Computed values

We ran r²SCAN on Zr3HfO8 in P-4m2, tetragonal (+0.8% equibiaxial strain in (001)) and found that its average electron effective mass is 0.88 m_e. When WZrO5 in I4mm, tetragonal (at p = 2.5 GPa) is calculated with DFT-LDA, the average electron effective mass is 0.41 m_e. We ran optB88-vdW on SrSnBr4 in P4/nmm and found that its average electron effective mass is 0.52 m_e. We ran GGA-PBE on Ba2AgSb in Fm-3m (+1% biaxial strain in the (110) plane, other dimensions held) (remark: doubtful: the gap is so narrow that the bands may be inverted) and found that its average electron effective mass is 0.15 m_e. We ran GGA-PBEsol on BaCaZr2O6 in Imm2 (on the lattice of BaCaTi2O6) and found that its average electron effective mass is 0.86 m_e. We ran TASK on HfZr3S8 in P-43m and found that its average electron effective mass is 0.62 m_e. We ran GGA-PBEsol on CdPb3SSe3 in R3m, rhombohedral (+2% equibiaxial strain in (0001)) and found that its average electron effective mass is 0.12 m_e. We ran r²SCAN on Al3ScO6 in R-3, rhombohedral (remark: doubtful) and found that its average electron effective mass is 2.77 m_e. We ran PBE+D3(BJ) on PtZrS4 in C2/m, monoclinic and found that its average electron effective mass is 0.94 m_e. When MgZnSn2O6 in R3 is calculated with GGA-PBEsol, the average electron effective mass is 0.24 m_e. We ran GGA-PBEsol on SnSi5Ge6 in P-4m2, tetragonal (remark: doubtful: the gap is so narrow that the bands may be inverted) and found that its average electron effective mass is 0.27 m_e. We ran WC on SnCd2SiN4 in Pc, monoclinic and found that its average electron effective mass is 0.13 m_e.